DFT results

When Ga/Cu(111) surface alloy with 0.25 ML Ga in the top layer is calculated with r2SCAN+rVV10 (remark: the added element's arrangement is assumed), the E_vac − E_F is 4.85 eV.